Simulation summary

RPBE//rev-vdW-DF2 run on SiH3Cl on the Si-terminated tetragonal WSi2(112) surface at an initial F coverage of 16.9 atoms/nm², slab cell with a surface area of 1.24 nm² (remark: the same calculation in rev-vdW-DF2 missed its lab check on clean surfaces; the surface itself rearranges; the layer has a lower arrangement that the search missed; may include a further rebuilding of the surface) finished: E_ads (negative if bound) = 0.12 eV, adsorption energy difference from the bare surface (positive if weaker) = -0.02 eV
HSE06 run on interstitial H near the interfaces of HfO2 over SiO2 on Si(110), 1.8 Å into the amorphous SiO2 from interface 1, the upper (110) face of Si against SiO2, bonded to 1 O at charge +1, bonded to 1 Hf + 1 Si at charge -1, Fermi level at the VBM of Si, against H2 molecules (remark: one site in one model; not checked against measurements) finished: defect formation energy E_f for q = +1 = 0.18 eV